Relaxed structures from a DFT study of these cases:
- a Si vacancy with added 4 H near the interface of SiO2 on the polar faces of 4H-SiC
- a Si vacancy near the interface of SiO2 on the polar faces of 4H-SiC

They can include metastable forms and reference structures, such as a clean host or a free molecule. Learned potentials proposed many of the starting structures, and made any amorphous part.

A periodic cell (C91H12O63Si119, charge +3, net moment 1 μB), relaxed in r2SCAN:
285
Lattice="11.0972 0 0 -0.4268 11.089 0 -0.8096 0.6209 25.9901" pbc="T T T"
C 4.059 4.643 0.493
C 4.925 1.64 0.629
C 3.17 7.635 0.619
C 10.843 0.12 0.743
C 7.951 1.049 0.718
C 1.879 2.39 0.74
C 0.966 5.309 0.708
C 6.155 6.872 0.69
C 8.274 9.033 0.694
C 2.309 10.567 0.737
C 10.005 3.059 0.762
C 7.025 3.897 0.765
C 9.176 6.073 0.8
C 0.177 8.296 0.787
C 5.296 9.822 0.769
Si 2.748 5.861 1.149
Si 3.618 2.905 1.213
Si 7.026 10.329 1.249
Si 6.587 2.183 1.329
Si 5.734 5.138 1.28
Si 7.849 7.327 1.339
Si 4.873 8.093 1.32
Si 1.889 8.826 1.323
Si 4.024 11.049 1.341
Si 1.451 0.669 1.356
Si 0.597 3.586 1.359
Si 8.729 4.323 1.371
Si -0.232 6.592 1.415
Si 9.978 9.507 1.36
Si 9.624 1.373 1.472
C 3.607 2.906 3.148
C 2.738 5.85 3.111
C 1.455 0.675 3.243
C 6.581 2.158 3.222
C 0.605 3.616 3.245
C 8.724 4.362 3.25
C 5.717 5.119 3.185
C 7.865 7.325 3.226
C 4.867 8.079 3.207
C 1.892 8.813 3.218
C 9.989 9.528 3.246
C 7.022 10.318 3.177
C 4.021 11.043 3.227
C 9.588 1.395 3.313
C -0.234 6.578 3.275
Si 6.157 0.435 3.837
Si 3.169 1.187 3.832
Si 5.296 3.394 3.821
Si 2.326 4.133 3.797
Si 7.426 5.599 3.836
Si 4.435 6.347 3.802
Si 1.484 7.079 3.828
Si 6.58 8.578 3.816
Si 3.593 9.314 3.842
Si 0.196 1.903 3.896
Si 8.285 2.639 3.868
Si 10.432 4.85 3.87
Si 9.57 7.811 3.868
Si 0.605 10.034 3.858
Si 8.713 10.758 3.874
C 6.152 0.424 5.742
C 3.162 1.183 5.745
C 5.294 3.388 5.734
C 2.323 4.133 5.722
C 7.426 5.6 5.74
C 4.435 6.348 5.717
C 1.475 7.08 5.736
C 6.574 8.57 5.727
C 3.589 9.311 5.748
C 0.18 1.906 5.782
C 8.28 2.638 5.759
C 10.425 4.856 5.761
C 9.569 7.814 5.762
C 0.602 10.038 5.765
C 8.707 10.762 5.766
Si 5.71 5.118 6.338
Si -0.233 6.584 6.349
Si 7.849 7.332 6.338
Si 4.865 8.071 6.342
Si 1.459 0.678 6.379
Si 9.56 1.402 6.364
Si 6.568 2.145 6.353
Si 3.591 2.903 6.36
Si 0.621 3.636 6.361
Si 8.712 4.365 6.352
Si 2.743 5.85 6.358
Si 1.887 8.806 6.363
Si 9.991 9.539 6.377
Si 6.999 10.285 6.368
Si 4.014 11.037 6.358
C 5.705 5.123 8.243
C -0.232 6.588 8.245
C 7.846 7.335 8.235
C 1.448 0.682 8.287
C 9.552 1.396 8.254
C 6.56 2.137 8.252
C 3.587 2.9 8.277
C 0.62 3.636 8.259
C 8.713 4.36 8.251
C 2.735 5.851 8.276
C 4.863 8.071 8.256
C 1.879 8.807 8.27
C 9.984 9.541 8.285
C 6.993 10.286 8.279
C 4.003 11.037 8.267
Si 10.019 3.104 8.839
Si 6.971 3.868 8.818
Si 9.148 6.112 8.805
Si 7.848 0.926 8.895
Si 4.856 1.67 8.903
Si 1.885 2.41 8.907
Si 4.01 4.621 8.899
Si 1.031 5.353 8.897
Si 6.146 6.843 8.859
Si 3.159 7.577 8.887
Si 0.173 8.307 8.881
Si 8.268 9.049 8.88
Si 5.277 9.801 8.872
Si 2.299 10.535 8.885
Si -0.693 11.273 8.892
C 10.028 3.081 10.722
C 6.962 3.866 10.685
C 9.148 6.111 10.681
C 7.838 0.924 10.834
C 4.848 1.68 10.848
C 1.879 2.417 10.837
C 4.015 4.631 10.833
C 1.029 5.35 10.836
C 6.154 6.854 10.803
C 3.158 7.586 10.812
C 0.158 8.301 10.797
C 8.252 9.039 10.825
C 5.258 9.812 10.772
C 2.282 10.541 10.791
C -0.709 11.271 10.81
Si 8.713 4.338 11.09
Si 7.876 7.29 11.304
Si 1.428 0.685 11.398
Si 6.57 2.185 11.425
Si 5.75 5.112 11.368
Si 2.744 5.868 11.448
Si -0.273 6.569 11.394
Si 4.864 8.104 11.397
Si 1.858 8.818 11.39
Si 9.974 9.542 11.382
Si 6.944 10.284 11.407
Si 3.978 11.035 11.408
Si 9.542 1.408 11.455
Si 3.57 2.92 11.483
Si 0.578 3.624 11.452
C 8.738 4.303 12.825
O 8.081 7.064 13.17
C 1.403 0.682 13.279
C 5.828 5.164 13.269
C -0.306 6.533 13.342
C 4.927 8.212 13.332
C 1.812 8.829 13.307
C 9.914 9.521 13.273
C 6.814 10.234 13.301
C 3.95 11.049 13.34
C 6.571 2.23 13.371
C 0.54 3.627 13.432
C 2.792 5.918 13.374
C 9.498 1.386 13.523
C 3.549 2.953 13.489
Si 7.642 5.375 13.775
Si 6.079 0.503 13.922
Si 3.099 1.168 13.939
Si 8.312 2.86 13.893
Si 10.187 4.779 13.862
Si 4.587 6.417 13.907
Si 1.408 7.094 13.911
Si 9.561 7.792 13.878
C 6.116 9.007 13.88
Si 3.512 9.31 13.855
Si 0.526 10.059 13.894
Si 0.166 1.873 14.014
Si 5.318 3.472 13.963
Si 8.558 10.659 13.959
Si 2.234 4.233 14.052
H 6.289 8.825 14.93
C 8.693 4.466 15.16
H 1.24 7.222 15.362
O 5.969 0.502 15.541
O 4.812 6.288 15.544
O 2.952 0.847 15.583
O 5.503 3.712 15.592
O 8.465 10.109 15.554
O 0.524 10.21 15.57
O 0.448 1.702 15.683
O 1.993 4.532 15.676
O 3.353 9.208 15.725
Si 8.686 8.543 15.946
H 3.253 10.165 15.959
Si 1.477 0.543 16.237
H 8.649 4.524 16.246
O 7.383 7.657 16.266
Si 5.193 5.015 16.495
H 7.209 6.886 16.834
Si 6.23 0.795 17.094
H 10.429 1.78 17.148
Si 2.412 5.172 17.106
O 2.482 6.813 17.066
Si 3.146 8.254 17.233
O 7.448 1.831 17.27
O 3.913 4.673 17.411
O 6.313 5.417 17.607
O 9.31 8.727 17.58
O 4.88 1.412 17.748
O 6.177 10.427 17.723
O 4.654 8.211 17.764
H 9.871 9.498 17.793
O 1.234 11.508 17.83
O 9.971 1.395 17.91
O 2.167 9.16 18.107
O 1.526 4.65 18.34
Si 8.602 2.104 18.381
O 8.786 3.721 18.504
O 9.019 6.408 18.643
Si 5.707 9.151 18.582
O 6.994 8.213 18.909
Si 8.564 7.911 18.96
Si 1.542 10.389 18.991
Si 4.588 2.24 19.125
O 3.035 2.658 19.227
Si 5.927 5.067 19.215
O 5.562 3.504 19.263
Si 8.762 5.009 19.483
O 0.098 10.046 19.626
Si 1.92 3.742 19.659
H 4.884 5.956 19.715
O 8.141 1.396 19.755
O 4.965 9.651 19.899
O 7.279 5.248 20.082
O 0.569 3.003 20.159
O 9.209 8.571 20.23
O 2.582 10.706 20.184
O 5.008 1.233 20.304
O 9.85 4.856 20.638
Si 4.149 10.815 20.677
O 2.474 4.676 20.874
Si -0.922 9.719 20.867
Si 8.673 1.157 21.275
Si -0.463 3.583 21.293
O 9.259 10.968 21.279
O 9.554 2.459 21.663
O 1.051 6.692 21.744
O -0.151 9.042 22.088
O 7.373 0.942 22.212
Si 1.681 5.258 22.185
O 4.6 10.652 22.203
O 0.459 4.194 22.483
Si 0.22 7.625 22.781
Si 5.652 11.54 23.096
O 9.964 6.814 23.187
O 2.551 5.535 23.505
O 5.205 1.579 23.798
O 8.837 4.467 24.067
O 1.163 7.896 24.058
O 4.11 3.71 24.205
O 2.619 1.59 24.343
O 9.739 2.033 24.282
O 5.091 6.001 24.301
O 3.946 8.199 24.256
O 6.678 8.263 24.258
O 2.373 10.12 24.306
O 8.716 10.372 24.311
O 6.178 10.677 24.329
O -0.006 11.258 24.304
Si 9.578 5.888 24.461
Si 3.695 5.186 24.609
Si 4.067 2.215 24.736
Si 5.327 7.524 24.812
Si 2.455 8.573 24.766
Si 7.328 9.671 24.836
Si 1.493 11.328 24.884
Si 9.627 11.635 24.87
Si 8.786 3.131 25.024
O 7.428 2.155 25.307
O -0.102 5.678 25.267
O 8.531 6.769 25.338
H 0.988 3.021 25.635
H 6.247 4.507 25.66
H -0.655 8.872 25.681
H 4.45 10.45 25.666

A periodic cell (C91H12O63Si119, charge +3, net moment 1 μB), relaxed in r2SCAN:
285
Lattice="11.0972 0 0 -0.4268 11.089 0 -0.8096 0.6209 25.9901" pbc="T T T"
C 4.052 4.62 0.495
C 4.921 1.617 0.63
C 3.162 7.613 0.622
C 10.836 0.1 0.747
C 7.944 1.027 0.725
C 1.872 2.368 0.745
C 0.959 5.287 0.715
C 6.147 6.85 0.693
C 8.264 9.014 0.694
C 2.303 10.546 0.742
C 9.997 3.037 0.766
C 7.018 3.877 0.77
C 9.169 6.052 0.806
C 0.17 8.275 0.792
C 5.291 9.801 0.77
Si 3.612 2.882 1.216
Si 2.741 5.839 1.154
Si 6.581 2.162 1.335
Si 5.727 5.117 1.285
Si 7.841 7.308 1.342
Si 4.866 8.072 1.323
Si 1.882 8.805 1.328
Si 7.019 10.308 1.256
Si 4.019 11.028 1.345
Si 1.445 0.648 1.362
Si 0.59 3.564 1.366
Si 8.722 4.303 1.378
Si -0.239 6.572 1.421
Si 9.971 9.487 1.364
Si 9.617 1.351 1.478
C 2.733 5.83 3.116
C 1.45 0.656 3.248
C 6.576 2.139 3.228
C 3.603 2.885 3.151
C 5.712 5.1 3.189
C 7.859 7.307 3.229
C 4.862 8.06 3.211
C 1.887 8.793 3.223
C 7.016 10.299 3.183
C 4.016 11.024 3.23
C 9.583 1.376 3.319
C 0.6 3.596 3.251
C 8.719 4.343 3.256
C -0.239 6.559 3.28
C 9.983 9.51 3.25
Si 6.152 0.417 3.844
Si 3.166 1.167 3.838
Si 5.291 3.375 3.826
Si 2.322 4.113 3.801
Si 7.421 5.582 3.84
Si 4.43 6.329 3.807
Si 1.479 7.06 3.834
Si 6.574 8.559 3.821
Si 3.588 9.295 3.848
Si 0.192 1.883 3.902
Si 8.28 2.62 3.874
Si 10.427 4.831 3.876
Si 9.565 7.793 3.873
Si 0.601 10.015 3.863
Si 8.708 10.739 3.881
C 6.148 0.407 5.748
C 5.291 3.37 5.738
C 2.321 4.114 5.726
C 7.421 5.585 5.743
C 4.433 6.333 5.722
C 1.472 7.064 5.742
C 6.569 8.555 5.731
C 3.161 1.163 5.753
C 0.179 1.887 5.788
C 8.276 2.621 5.766
C 10.422 4.839 5.766
C 9.564 7.797 5.767
C 3.585 9.294 5.753
C 0.599 10.021 5.769
C 8.703 10.745 5.773
Si 5.708 5.101 6.343
Si 7.844 7.317 6.346
Si 1.459 0.659 6.386
Si 9.558 1.385 6.369
Si 6.563 2.129 6.359
Si 3.59 2.883 6.367
Si 0.618 3.619 6.364
Si 8.706 4.351 6.357
Si 2.741 5.833 6.361
Si -0.237 6.568 6.355
Si 4.862 8.057 6.35
Si 1.884 8.79 6.37
Si 9.988 9.522 6.382
Si 6.993 10.268 6.376
Si 4.013 11.018 6.37
C 5.702 5.104 8.244
C 7.839 7.324 8.239
C 1.452 0.664 8.295
C 9.555 1.384 8.26
C 6.556 2.123 8.259
C 3.587 2.88 8.286
C 0.62 3.621 8.262
C 8.707 4.349 8.254
C 2.735 5.833 8.277
C -0.236 6.574 8.251
C 4.86 8.058 8.263
C 1.879 8.793 8.279
C 9.984 9.528 8.287
C 6.99 10.274 8.285
C 4.006 11.017 8.284
Si 10.014 3.101 8.838
Si 6.967 3.853 8.827
Si 9.138 6.105 8.814
Si 7.848 0.913 8.892
Si 4.857 1.647 8.921
Si 1.885 2.393 8.91
Si 4.009 4.603 8.9
Si 1.031 5.34 8.895
Si 6.139 6.825 8.867
Si 3.158 7.56 8.889
Si 0.171 8.295 8.888
Si 8.268 9.038 8.889
Si 5.28 9.783 8.896
Si 2.304 10.519 8.903
Si -0.69 11.258 8.896
C 10.026 3.089 10.721
C 6.958 3.848 10.698
C 9.137 6.108 10.681
C 7.849 0.926 10.823
C 1.88 2.401 10.842
C 4.011 4.606 10.835
C 1.031 5.337 10.836
C 6.133 6.826 10.786
C 3.151 7.563 10.811
C 0.16 8.29 10.803
C 8.261 9.037 10.811
C 5.274 9.79 10.817
C 2.295 10.523 10.816
C -0.698 11.264 10.818
C 4.852 1.649 10.873
Si 8.704 4.348 11.101
Si 1.442 0.671 11.409
Si 9.555 1.419 11.431
Si 6.574 2.162 11.44
Si 0.581 3.615 11.441
Si 5.743 5.091 11.374
Si 2.745 5.844 11.443
Si -0.282 6.552 11.382
Si 7.841 7.293 11.375
Si 4.87 8.069 11.415
Si 1.865 8.798 11.405
Si 9.976 9.533 11.386
Si 6.979 10.271 11.417
Si 3.574 2.896 11.487
Si 3.99 11.002 11.467
C 8.728 4.301 12.838
C 1.435 0.676 13.307
C 5.794 5.079 13.294
C -0.29 6.516 13.323
C 7.998 7.111 13.25
C 4.725 8.042 13.307
C 1.835 8.801 13.3
C 9.976 9.546 13.306
C 7.003 10.475 13.271
C 6.582 2.193 13.399
C 0.547 3.623 13.437
C 2.777 5.86 13.402
C 3.973 10.999 13.417
C 9.554 1.44 13.46
C 3.552 2.921 13.485
Si 7.614 5.385 13.824
Si 9.585 7.805 13.78
Si 0.181 1.879 13.948
Si 8.322 2.854 13.897
Si 10.174 4.772 13.86
Si 4.564 6.317 13.858
Si 1.413 7.08 13.91
Si 0.587 10.04 13.898
Si 8.691 10.765 13.934
Si 6.106 0.456 13.981
Si 3.127 1.157 13.977
Si 5.308 3.413 13.959
Si 3.508 9.257 14.026
Si 2.233 4.186 14.059
H 6.617 8.717 15.096
C 8.698 4.384 15.175
H 1.22 7.161 15.359
O 6.041 0.418 15.604
O 2.912 1.036 15.627
O 5.491 3.656 15.603
O 4.991 6.251 15.641
O 9.571 7.959 15.555
O 0.637 10.179 15.567
O 8.698 10.495 15.589
O 0.374 1.616 15.742
O 1.985 4.467 15.685
O 3.296 8.958 15.655
O 7.004 8.438 15.941
H 9.81 7.198 16.109
H 5.116 7.087 16.162
Si 1.559 0.461 16.284
H 8.667 4.413 16.263
Si 8.449 9.083 16.288
H -0.339 1.787 16.485
Si 5.244 4.841 16.633
Si 2.383 5.136 17.111
O 2.457 6.756 17.072
Si 3.052 8.269 17.119
Si 6.256 0.766 17.15
O 7.568 1.724 17.255
O 3.881 4.613 17.426
O 4.973 1.563 17.74
O 4.59 8.151 17.662
O 10.111 1.77 17.828
O 6.298 5.254 17.755
O 8.889 8.953 17.797
O 6.088 10.425 17.886
O 1.178 11.473 17.884
O 2.111 9.111 18.11
O 1.491 4.582 18.33
Si 8.608 2.19 18.391
H -0.289 1.961 18.482
O 8.664 3.798 18.56
Si 5.566 9.065 18.61
O 8.946 6.49 18.712
Si 8.398 7.991 19.029
O 6.786 8.088 19.011
Si 1.451 10.291 19.024
Si 4.568 2.217 19.179
O 2.997 2.599 19.239
Si 5.891 5.044 19.38
O 5.479 3.494 19.515
Si 8.709 5.096 19.542
O 8.237 1.389 19.731
Si 1.894 3.7 19.66
O 0.014 9.97 19.661
H 4.839 5.965 19.793
O 4.724 9.491 19.892
O 0.507 2.965 20.125
O 7.25 5.271 20.22
O 2.455 10.66 20.24
O 4.956 1.099 20.254
O 9.008 8.57 20.376
O 9.856 4.874 20.632
Si 4.034 10.717 20.687
O 2.441 4.632 20.869
Si 10.087 9.667 20.897
Si 8.667 1.148 21.291
Si -0.5 3.585 21.296
O 9.273 10.988 21.335
O 9.505 2.482 21.678
O 1.042 6.664 21.749
O -0.197 9.002 22.105
O 7.325 0.925 22.161
Si 1.669 5.232 22.188
O 4.568 10.596 22.194
O 0.453 4.156 22.473
Si 0.203 7.595 22.787
Si 5.622 11.5 23.068
O 9.958 6.765 23.189
O 2.547 5.493 23.502
O 5.18 1.541 23.776
O 8.825 4.439 24.073
O 1.155 7.867 24.059
O 4.12 3.685 24.21
O 2.609 1.571 24.348
O 9.721 2.005 24.283
O 5.083 5.98 24.301
O 3.934 8.175 24.26
O 6.668 8.241 24.264
O 2.361 10.096 24.308
O 8.71 10.348 24.316
O 6.176 10.656 24.301
O -0.014 11.239 24.309
Si 9.568 5.857 24.471
Si 3.693 5.158 24.613
Si 4.063 2.188 24.736
Si 5.317 7.503 24.816
Si 2.443 8.549 24.769
Si 7.318 9.651 24.834
Si 1.484 11.307 24.889
Si 9.619 11.611 24.875
Si 8.773 3.105 25.031
O 7.412 2.135 25.312
O -0.111 5.65 25.274
O 8.523 6.744 25.343
H 0.98 3 25.64
H 6.242 4.486 25.665
H -0.662 8.851 25.686
H 4.446 10.43 25.667

A periodic cell (C91H12O63Si119, charge +1, net moment 1 μB), relaxed in r2SCAN:
285
Lattice="11.0972 0 0 -0.4268 11.089 0 -0.8096 0.6209 25.9901" pbc="T T T"
C 4.041 4.622 0.503
C 4.911 1.619 0.642
C 3.154 7.611 0.635
C 7.937 1.026 0.733
C 0.95 5.286 0.725
C 6.139 6.849 0.701
C 8.256 9.013 0.699
C 10.828 0.098 0.756
C 1.864 2.367 0.752
C 9.991 3.037 0.777
C 7.01 3.875 0.775
C 9.16 6.051 0.813
C 0.162 8.274 0.798
C 5.282 9.8 0.777
C 2.296 10.544 0.75
Si 3.603 2.883 1.23
Si 2.732 5.838 1.17
Si 6.573 2.16 1.347
Si 5.718 5.115 1.296
Si 4.858 8.071 1.336
Si 1.873 8.803 1.342
Si 7.011 10.306 1.268
Si 1.437 0.646 1.373
Si 0.583 3.563 1.379
Si 8.713 4.302 1.389
Si -0.248 6.57 1.432
Si 7.833 7.306 1.353
Si 9.962 9.485 1.375
Si 4.011 11.027 1.357
Si 9.609 1.35 1.49
C 2.724 5.827 3.123
C 6.567 2.135 3.233
C 3.593 2.882 3.158
C 5.702 5.096 3.194
C 7.85 7.303 3.234
C 4.853 8.057 3.217
C 1.878 8.79 3.229
C 7.007 10.296 3.188
C 4.008 11.02 3.236
C 1.442 0.652 3.254
C 9.575 1.372 3.325
C 0.592 3.593 3.257
C 8.709 4.34 3.261
C -0.249 6.556 3.285
C 9.974 9.506 3.255
Si 5.282 3.371 3.84
Si 2.313 4.109 3.817
Si 4.421 6.325 3.822
Si 1.469 7.056 3.848
Si 6.565 8.555 3.836
Si 6.143 0.413 3.858
Si 3.157 1.163 3.852
Si 0.183 1.879 3.915
Si 8.271 2.616 3.887
Si 10.418 4.827 3.889
Si 7.412 5.578 3.854
Si 9.555 7.789 3.887
Si 3.579 9.291 3.862
Si 0.591 10.011 3.877
Si 8.699 10.735 3.894
C 5.281 3.365 5.742
C 2.312 4.108 5.731
C 7.412 5.579 5.747
C 4.423 6.327 5.727
C 1.462 7.058 5.746
C 6.56 8.549 5.736
C 6.138 0.401 5.752
C 3.152 1.157 5.757
C 0.17 1.881 5.792
C 8.266 2.615 5.769
C 10.412 4.833 5.77
C 9.554 7.791 5.771
C 3.576 9.288 5.758
C 0.589 10.015 5.773
C 8.693 10.739 5.776
Si 1.449 0.653 6.401
Si 9.548 1.378 6.384
Si 6.553 2.122 6.375
Si 3.581 2.877 6.384
Si 0.609 3.612 6.379
Si 8.697 4.344 6.372
Si 5.698 5.095 6.36
Si 2.731 5.827 6.377
Si -0.247 6.562 6.371
Si 7.834 7.311 6.364
Si 4.853 8.051 6.37
Si 1.874 8.784 6.386
Si 9.977 9.516 6.399
Si 6.984 10.261 6.394
Si 4.004 11.011 6.387
C 5.692 5.098 8.248
C 7.829 7.316 8.244
C 1.442 0.655 8.297
C 9.544 1.375 8.258
C 6.545 2.114 8.258
C 3.577 2.872 8.289
C 0.61 3.612 8.264
C 8.697 4.34 8.254
C 2.724 5.824 8.277
C -0.247 6.566 8.253
C 4.85 8.05 8.267
C 1.868 8.785 8.278
C 9.973 9.52 8.289
C 6.979 10.265 8.286
C 3.996 11.009 8.285
Si 6.957 3.843 8.84
Si 9.127 6.096 8.831
Si 7.837 0.904 8.914
Si 4.848 1.638 8.938
Si 1.875 2.384 8.925
Si 10.004 3.088 8.851
Si 3.999 4.596 8.918
Si 1.02 5.33 8.909
Si 6.129 6.819 8.892
Si 3.147 7.551 8.907
Si 0.16 8.287 8.902
Si 8.255 9.031 8.912
Si 5.271 9.774 8.921
Si 2.295 10.509 8.916
Si -0.702 11.249 8.911
C 10.016 3.071 10.72
C 6.947 3.836 10.695
C 9.126 6.096 10.686
C 7.834 0.908 10.813
C 1.871 2.39 10.845
C 4 4.597 10.836
C 1.019 5.323 10.831
C 6.127 6.819 10.796
C 3.139 7.552 10.804
C 0.149 8.279 10.802
C 8.247 9.026 10.815
C 5.261 9.778 10.815
C 2.283 10.512 10.815
C -0.71 11.253 10.818
C 4.84 1.639 10.872
Si 8.695 4.331 11.109
Si 1.429 0.657 11.415
Si 9.53 1.399 11.448
Si 5.736 5.083 11.396
Si -0.292 6.539 11.389
Si 7.841 7.278 11.398
Si 1.857 8.783 11.418
Si 9.958 9.521 11.398
Si 6.569 2.147 11.454
Si 3.568 2.887 11.503
Si 0.567 3.603 11.451
Si 2.732 5.837 11.46
Si 4.855 8.062 11.454
Si 6.96 10.26 11.485
Si 3.985 10.986 11.48
C 8.714 4.288 12.837
C 1.423 0.663 13.307
C 5.783 5.072 13.284
C -0.307 6.503 13.318
C 7.92 7.162 13.315
C 4.702 8.021 13.302
C 1.818 8.793 13.307
C 9.953 9.531 13.3
C 6.956 10.357 13.298
C 6.567 2.177 13.391
C 0.533 3.605 13.436
C 2.751 5.844 13.388
C 3.965 10.984 13.409
C 9.535 1.409 13.466
C 3.542 2.909 13.486
H 7.137 7.839 13.67
Si 7.607 5.37 13.81
Si 9.564 7.782 13.77
Si 0.155 1.859 13.931
Si 8.306 2.834 13.886
Si 10.155 4.754 13.864
Si 4.552 6.319 13.926
Si 1.398 7.063 13.895
Si 0.56 10.023 13.882
Si 8.596 10.715 13.921
Si 6.138 0.396 13.951
Si 3.129 1.138 13.968
Si 5.314 3.405 13.969
Si 3.527 9.224 14.019
Si 2.221 4.182 14.053
C 8.688 4.357 15.167
H 1.186 7.163 15.355
O 6.021 0.468 15.584
O 2.897 1.007 15.619
O 5.489 3.625 15.612
O 4.826 6.199 15.571
O 9.57 7.907 15.563
O 0.596 10.154 15.565
O 8.648 10.457 15.595
O 0.365 1.6 15.734
O 1.969 4.469 15.684
O 3.294 8.973 15.66
H -0.642 7.865 15.969
O 7.035 8.403 16.044
Si 1.543 0.436 16.267
H 8.663 4.398 16.253
Si 8.475 9.046 16.316
H -0.357 1.765 16.447
H 6.726 7.568 16.412
Si 5.182 4.922 16.519
Si 6.235 0.796 17.12
Si 2.404 5.146 17.096
O 2.463 6.765 17.093
Si 3.108 8.261 17.107
O 7.524 1.783 17.273
O 3.882 4.587 17.424
O 4.929 1.533 17.75
O 6.271 5.322 17.655
O 10.074 1.756 17.83
O 4.581 8.227 17.775
O 9.028 8.992 17.813
O 6.12 10.479 17.881
O 1.164 11.465 17.872
O 2.1 9.097 18.082
O 1.493 4.605 18.324
Si 8.586 2.217 18.389
H -0.314 1.94 18.468
O 8.681 3.821 18.57
Si 5.613 9.13 18.625
O 8.984 6.521 18.732
Si 8.469 8.036 19.017
O 6.859 8.156 18.983
Si 1.489 10.285 18.996
Si 4.564 2.256 19.157
O 2.987 2.618 19.267
Si 5.866 5.093 19.258
O 5.485 3.535 19.442
Si 8.687 5.131 19.533
Si 1.887 3.732 19.648
O 8.227 1.428 19.748
H 4.812 5.997 19.705
O 0.075 9.995 19.711
O 4.886 9.584 19.975
O 0.491 3.015 20.13
O 7.205 5.32 20.146
O 2.526 10.666 20.186
O 4.967 1.187 20.289
O 9.054 8.59 20.393
O 9.795 4.898 20.672
Si 4.082 10.783 20.684
O 2.427 4.663 20.872
Si -0.981 9.697 20.91
Si 8.672 1.171 21.292
Si -0.52 3.619 21.296
O 9.283 11.013 21.338
O 9.513 2.496 21.704
O 1.03 6.696 21.759
O 7.34 0.942 22.186
Si 1.656 5.258 22.185
O -0.202 9.038 22.152
O 4.533 10.674 22.226
O 0.434 4.194 22.478
Si 0.189 7.617 22.802
Si 5.625 11.534 23.083
O 9.948 6.78 23.205
O 2.534 5.517 23.505
O 5.214 1.583 23.823
O 8.819 4.442 24.084
O 1.139 7.864 24.084
O 4.074 3.689 24.216
O 9.728 2.011 24.298
O 5.071 5.977 24.312
O 3.922 8.169 24.271
O 6.656 8.243 24.273
O 2.351 10.087 24.32
O 8.701 10.353 24.325
O 6.167 10.659 24.305
O -0.018 11.241 24.321
O 2.618 1.555 24.352
Si 9.562 5.861 24.478
Si 3.67 5.168 24.619
Si 4.058 2.195 24.752
Si 5.308 7.501 24.826
Si 2.432 8.543 24.784
Si 7.306 9.656 24.841
Si 1.481 11.301 24.9
Si 9.614 11.613 24.886
Si 8.774 3.107 25.043
O 7.42 2.129 25.322
O -0.119 5.649 25.283
O 8.513 6.744 25.35
H 0.972 2.999 25.647
H 6.233 4.483 25.671
H -0.669 8.849 25.693
H 4.439 10.428 25.674
